Simulation summary

At the r²SCAN+U level, Mn₂ScRuO₆ in R3 shows a largest atomic moment of 4.02 μB, a magnetisation of 0.73 T and a lead of parallel spins over the best other order of 55.4 meV per magnetic atom. According to r²SCAN, MgReO₃ in R3c has a calculated band gap of 1.50 eV. At the r²SCAN level, TaV₂B₄ in Immm shows a density of 8.52 g/cm³, an energy above competing phases of 6 meV/atom, a cohesive energy of 6.86 eV/atom and a states at Fermi level of 0.37 per eV per atom. According to r²SCAN, L21 Rh₂MnAl has a density of 8.79 g/cm³, an energy above competing phases of -24 meV/atom, a cohesive energy of 5.27 eV/atom and a states at Fermi level of 0.47 per eV per atom. According to HSEsol, BaCu₂As₂ in I4/mmm has a formation energy of -0.64 eV per atom. At the r²SCAN level, LaPd₂Ga₂ in P4/nmm shows a volume of 19.6 Å³ per atom. According to r²SCAN+rVV10, KMn2AsTe in I4mm has a magnetic moment of 0.00 μB per atom. According to r²SCAN+rVV10, LuInTe2 in R-3m has a volume of 32.4 Å³ per atom. According to HSE06, Ba2OSe in R-3m has a calculated least direct gap of 2.89 eV. According to r²SCAN+U, LiNiFeF6 in P42nm has a density of 4.00 g/cm³ and an energy above competing phases of -10 meV/atom. According to r²SCAN, NiVO(PO₄) in C2/c has a density of 4.23 g/cm³ and a cohesive energy of 5.59 eV/atom. At the r²SCAN+rVV10 level, Rb₃KNa₂P₂ in P3̄m1 shows a formation energy of -0.38 eV per atom.